Simulation summary

compound & symmetry & theory & E$_{surf}$ [J m⁻²] \\
\hline
InAl$_{4}$P$_{5}$(120) slab & I-4, no. 82 & DFT (r2SCAN) & 0.97 \\